Calculated properties

O-covered Ir(111) (0.25 ML, fcc sites, 2×2), O atom (bonded to C, and to Ir of the surface) of intact adsorbed Mo(CO)6, coverage 0.98 per nm²; RPBE ΔSCF on r²SCAN+rVV10 geometries (remark: its lab check passed, but had no case like this; partly dissociated, with a bond stretched by over 18%; at best metastable, as a reacted form is lower; a bond of the surface opens); EB(O 1s) (EF = 0, calibrated to one experimental line) 531.68 eV
electron-induced ion-pair dissociation of gaseous Fe(C2H4)(CO)4 into CO⁺ and Fe(C2H4)(CO)3⁻; ωB97M-V//ωB97X-D3(BJ) (remark: not checked against measurements; the double hybrid and the other functionals disagree); 0 K thermochemical threshold energy 13.70 eV
rutile TiO2 codoped with 1 Al_Ti and 1 P_Ti per 8 f.u., lowest arrangement found, stress-free, space group P1, the ideal rutile cell's axes a ≤ b, single domain at 0 K and fixed strain; DFT-PBEsol (remark: the same calculation in r2SCAN+rVV10 missed its lab check; the cell is polar, so this may be a frozen ferroelectric's response; undoped rutile TiO2 comes out much too soft); differential permittivity along c averaged over fields from −1 to +1 MV/cm 51.8; dielectric polarization induced by a c-axis bias of 1 MV/cm of the stiffer polarity 4.24 μC/cm²; energy-storage density W at E = 1 MV/cm (E ∥ c, stiffer polarity) 2.07 J/cm³; electric polarisation induced by a 1 MV/cm field in the more polarisable sense of the c axis 4.76 μC/cm²; stored energy density at 1 MV/cm along c (softer field polarity) 2.41 J/cm³
gaseous VS2⁺, triplet, rearranged, cation of: vanadium disulfide; ωB97X-D3(BJ); V Hirshfeld charge 0.77 e; Hirshfeld charge per S atom 0.11 e; Hirshfeld atomic spin population of vanadium 2.91; Hirshfeld ρs per S atom -0.46
AlN, substitutional zirconium on the aluminum site, in its lowest form at each charge; DFT-HSE06 (remark: not checked against measurements); lowest of the three principal elastic dipole components, charge -1, Fermi level pinned to the VBM (positive = lattice dilation) 3.7 eV; second-largest principal value of the elastic dipole tensor Pij at q = -1 with the Fermi level at the valence band edge (positive sign for expansion) 20.9 eV; maximum principal elastic dipole, charge -1, EF − E_VBM = 0 (positive for expansion) 20.9 eV
InPdLi2 in F-43m; DFT-PBEsol (remark: not checked against measurements); (ħω_p)² 52.1 eV²
InGaZnO4 with an amorphous structure, Zn atom (neighbours O at 1.91, 1.98, 2.08 and 2.24 Å; H at 1.79 Å; nearest metal In at 3.08 Å; 1.79 Å from the defect) at interstitial H (charge -1; as H on metal; nearest metals Zn at 1.8 Å, In at 2.0 Å, Ga at 2.8 Å, Ga at 3.1 Å and In at 3.2 Å); DFT-r2SCAN (remark: such values missed their lab check; a learned potential made the glass; usually not the lowest form at this charge); ⁶⁷Zn quadrupolar coupling constant C_Q -22.2 MHz; asymmetry parameter η of the electric field gradient tensor 0.79
NF3 on amorphous SiO2 with 4.1 Si-CH3 groups/nm², coverage 0.69 per nm², intact; ωB97M-V//r²SCAN+rVV10 (remark: not checked against measurements; one small patch, and a learned potential made the glass; at best metastable, as a reacted form is lower in r2SCAN+rVV10); adsorption energy, negative when adsorption is favourable -0.32 eV
charge-compensated Gd/Ce co-doped polar orthorhombic Hf0.5Zr0.5O2 (Pca2_1) with Gd on 12.5% and Ce on 6.25% of cation sites and vacancies on 3.12% of O sites, stress-free, one quasi-random Hf13Zr13Gd4Ce2O62 cell; r²SCAN+rVV10 (remark: the polar phase is strongly distorted; a more distorted form of the stress-free polar phase is lower); CN_eff(Gd) 7.2; average first-shell bond length of Gd 2.340 Å; CN_eff(Hf) 6.6; average first-shell bond length of Hf 2.134 Å; CN_eff(Zr) 6.4; average first-shell bond length of Zr 2.138 Å
Ti in P63/mmc, random distribution of interstitial nitrogen, 3.1 per 100 lattice sites; DFT-PBEsol; density of states at the Fermi level 0.86 states/(eV atom)
MgO, gallium in an interstitial position, in the lowest form on its migration path; DFT-PBEsol (remark: a rival form or path lies close; not checked against measurements); lowest of the three principal elastic dipole components, charge +1, Fermi level pinned to the VBM (positive = lattice dilation) 25.5 eV; second-largest principal value of the elastic dipole tensor Pij at q = +1 with the Fermi level at the valence band edge (positive sign for expansion) 25.5 eV; maximum principal elastic dipole, charge +1, EF − E_VBM = 0 (positive for expansion) 37.2 eV
bimolecular oxidative-addition reaction between NiCl2(g) and H2O(g) producing NiH(OH)Cl2(g); ωB97X-D3(BJ) (remark: spin-contaminated; a species has a lower, rearranged form); 298 K reaction entropy at 1 bar -126.5 J/(mol K); ΔZPE of reaction -3.2 kJ/mol
the aqueous cleavage of the Si-N bond of Si(NH2)3-N(CH3)SiH3 (a cluster model of SiCN) by HF with H3O⁺, 3 further explicit waters, etchant at 1 mol/L, its parts already together, associative path; ωB97M-V/C-PCM//B3LYP-D4 (remark: this method missed its lab check; the change with temperature is unreliable; probably overstates the barrier, as another protonated group would leave first; a lower path may exist; ωB97M-V's Si-N barriers are far below those from measured etch rates); log10 of the pseudo-first-order Eyring rate constant per bond in s⁻¹ at 80 °C and 1 mol/L preassociated etchant 6.0
monoclinic ZrO2, substitutional barium on the zirconium site, in its lowest form at each charge; DFT-r2SCAN (remark: not checked against measurements); relaxation volume ΔV_rel of the -2 charge state, Fermi energy at the valence band edge 18.8 Å3; Ω_rel for q = -2 with EF at the conduction-band minimum 18.5 Å3; formation energy shift per percent of tensile biaxial (001) strain, q = -2, at EF = EV -412 meV/%; slope of defect formation energy vs. tensile strain, uniaxial stress along [100], charge -2, Fermi level at the valence band edge -166 meV/%
Si, indium-vacancy complex, charge -1, spin 1, about D3d symmetry, nucleus: Si with 4 Si at 2.36 to 2.38 Å, 3.94 Å from the atom with the most spin, mean of 6 alike; r²SCAN on HSE06 geometries; ∫(ρ↑ − ρ↓) dV over the atom's Voronoi cell 0.013 electrons
monoclinic HfO2 in P21/c, Zr on Hf's site, charge 0; DFT-r2SCAN (remark: such values missed their lab check); O 1s EB(defective) − EB(pristine) in the initial-state picture for an atom 2.0 Å from the defect centre 0.04 eV; O 1s EB(defective) − EB(pristine) in the initial-state picture for an atom 2.1 Å from the defect centre 0.04 eV; mean initial-state O 1s binding energy shift of 3 atoms at 2.2 Å from the defect centre, relative to the pristine crystal 0.02 eV; mean initial-state O 1s binding energy shift of 2 atoms at 2.3 Å from the defect centre, relative to the pristine crystal 0.01 eV; O 1s EB(defective) − EB(pristine) in the initial-state picture for an atom 3.6 Å from the defect centre 0.00 eV; mean initial-state O 1s binding energy shift of 2 atoms at 5.4 Å from the defect centre, relative to the pristine crystal 0.01 eV
threefold-coordinated (sp²) amorphous BN, reaction B-N + NH3 → B-NH2 + H-N of one molecule with one B-N bond, at one 1.51 Å bond picked for a low transition state and for a low product, with the attacked B bonded to 3 N, and the leaving N to 3 B at angles of 105° and 135° to the bond; r²SCAN+rVV10 (remark: the glass is a bond-switching model); calculated supercell bandgap at the Γ point prior to insertion of the molecule 2.60 eV; calculated supercell band gap at Γ in the product state 2.70 eV
a-InGaZnO (In:Ga:Zn = 4:2:3), In atom (bonded to 5 O; 3.19 Å from the defect) at an O vacancy holding one H (charge +1; as H on metal; the missing O was bonded to 2 In and 1 Ga; nearest metals Ga at 1.7 Å, In at 2.2 Å, In at 2.3 Å, Zn at 2.7 Å and Zn at 3.5 Å); DFT-r2SCAN (remark: not checked against measurements; a learned potential made the glass; without the cell's charged background, about 0.2 eV higher per unit of positive charge; with the core hole its sign may differ); initial-state contribution to the In 1s binding energy shift from the average over In atoms in the defect-free film 0.18 eV; initial-state In 1s core-level shift (CLS) from the same atom's binding energy in the pristine structure 0.06 eV
an adlayer of CN on Si-terminated PtSi(011) (axes b < a < c), 1.58 nm² cell; r²SCAN+rVV10//rev-vdW-DF2 (remark: not checked against measurements; the surface itself rearranges; lies above a mixture of thinner and denser layers in rev-vdW-DF2); integral formation energy per adsorbate at 7.6 nm⁻² coverage, vs. CH4(g), NH3(g) and H2(g) 3.02 eV
second intermediate in the aqueous cleavage of the Si-H bond of Si(AsH2)(SiH3)(OH)-H (a cluster model of silicon with arsenic) by OH⁻, 3 further explicit waters, etchant at 1 mol/L, associative path; at this point: with the bond broken and a new group on the center; ωB97M-V/SMD//B3LYP-D4; intrinsic atomic orbital (IAO) charge on the Si center 1.16 e; charge of the departing H atom in the intrinsic atomic orbital basis -0.52 e
amorphous Si2N2O slab bearing NH2 (1.7 nm⁻²), OH (3.4 nm⁻²) and NH (3.4 nm⁻²), reaction O-H* + Ru(EtCp)2 → O-Ru(EtCp)* + EtCpH (Ru(EtCp)2 = bis(ethylcyclopentadienyl)ruthenium), 1.18 nm² cell; optB88-vdW//r²SCAN+rVV10 (remark: r2SCAN+rVV10 missed its lab check on barriers; its edge-sharing tetrahedra may be unusually reactive; one patch of a glass that a learned potential made; the slab has a lower form); surface reaction barrier starting from the adsorbed state 1.98 eV; apparent barrier (transition state vs. separated reactants) 0.84 eV
appearance of O⁺ from gaseous SiOClBr under electron impact (co-products: SiClBr + 2 e⁻); PBE0-D3(BJ)//ωB97X-D3(BJ) (remark: not checked against measurements); 0 K thermochemical threshold energy 19.15 eV
bare Pnma-NiSi(010) (shortest cell edge along b), surface Si atom (bonded to 4 Ni, and to C of the adsorbate; 0.1 Å above the adsorbate-free surface's top heavy atom) beside intact adsorbed CF2, coverage 0.89 per nm²; r²SCAN ΔSCF on r²SCAN+rVV10 geometries (remark: its lab check passed, but had no case like this; the thin slab distorts; the surface is metastable, as it has a lower form; at best metastable, as a reacted form is lower; a bond of the surface opens); EB(Si 2p3/2) (EF = 0, calibrated to one experimental line) 99.11 eV; Si 2p3/2 BE shift from the substrate signal -0.46 eV; initial-state term of ΔEB(Si 2p3/2) relative to the substrate line -0.38 eV; final-state contribution to the Si 2p3/2 core-level shift relative to the substrate peak -0.08 eV
wurtzite-type Al0.67Sc0.33N(0001) capacitor with Si-terminated CoSi2(111) electrodes at zero bias, 8 cation planes thick, ordered alloy with zigzag chains of the rarer cation, fluorite-type CoSi2 strained to fit the film, abrupt single-domain model, polarized from bottom to top, with one N moved from the film's outermost layer into the electrode at the bottom interface, one per 83 Å², neutral cell, planes counted from the interface that the polarization points away from; r²SCAN+rVV10 (remark: not checked against measurements; an electrode reconstructed); ΔE_band relative to EF at cation plane no. 7 (defective − defect-free) -0.02 eV; ΔE_band relative to EF at cation plane no. 8 (defective − defect-free) 0.00 eV
gas-phase reaction SiCl(CH3)3 + SiH(OSiH3)3 → SiH(CH3)3 + SiCl(OSiH3)3, second reactant: a molecular model of a hydride; surface modeled: silica; ωB97M-V//ωB97X-D3(BJ) (remark: not checked against measurements); ΔH‡ (298 K, singlet path, vs. separated reactants) 164.3 kJ/mol
Σ13 (320)[001] symmetric tilt grain boundary in fluorite CoSi2; r²SCAN + Landauer transport (remark: this method missed its lab check on pure metals' clean boundaries; a lower structure may exist; may depend on the cell's size); areal resistance 1.99 fΩ m²; 1 − T̄ (T̄ = mean electron transmission probability) 61.5 %; area-normalised Landauer conductance, G/A 0.3088 ×10¹⁵ S/m²
reaction AlH2* + CoCl2* → AlH2Cl* + CoCl* on the Al/Co-terminated CoAl(110) surface; RPBE//rev-vdW-DF2 (remark: the saddle is only one stage's, and another may be higher; DFT didn't follow the whole path; the top lies below the separated reactants or products); activation barrier with respect to the separately adsorbed reactants -0.28 eV
a single Ir adatom on Cu(111); transition-state theory on RPBE with r²SCAN+rVV10's prefactor (remark: the same calculation in r2SCAN+rVV10 missed its lab check on barriers); single-path hopping rate in the most favorable direction at 25 °C 8e+10 s⁻¹
interstitial O in amorphous In-Ga-Zn oxide (In:Ga:Zn = 1:3:6), at a site where it rests at charge 0 as a peroxide ion, with O bonded to Zn at 2.04 Å, In at 2.27 Å, Zn at 2.34 Å, and O bonded to Zn at 1.99 Å, Zn at 2.12 Å; DFT-HSE06 (remark: a learned potential made the glass; not checked against measurements, and a related check on crystals missed; the RPA puts such levels lower in energy; one site in one model); (0/2-) level's depth below the conduction band minimum 1.07 eV
the reaction acac* + H2O* → Hacac* + OH* on Ru(10-15), Hacac: acetylacetone (enol), acac: acetylacetonate; rev-vdW-DF2 (remark: this method missed its lab check); activation barrier with respect to the separately adsorbed reactants 0.47 eV
rutile GeO2, complex formed by the germanium vacancy and substitutional fluorine on the oxygen site, charge -3, atom: Ge with 5 O at 1.74 to 1.95 Å and 1 F at 1.90 Å, 1.9 Å from the defect; PBEsol ΔSCF on r²SCAN geometries (remark: such values missed their lab check); ΔBE(Ge 2p) vs. defect-free bulk -0.85 eV
Si dangling-bond centre with three Si neighbours near the interface of SiO2 and Si0.75Ge0.25(001) strained to Si, 0.8 Å into the Si0.75Ge0.25 from interface 2, total charge 0, reaction: Si• + HCl → Si-Cl + H; LC-ωPBE + transition-state theory with a kT/h prefactor (remark: one path at one site in one model; the released atom ends up bonded, not free; not checked against measurements); lg(kf/s⁻¹), ZPE-corrected, at 125 °C 5.7; lg(kf/s⁻¹), ZPE-corrected, at 400 °C 8.9; log10 k_−1 (k_−1 in s⁻¹, reverse step, ZPE-corrected) at 125 °C -6.0; log10 k_−1 (k_−1 in s⁻¹, reverse step, ZPE-corrected) at 400 °C 1.9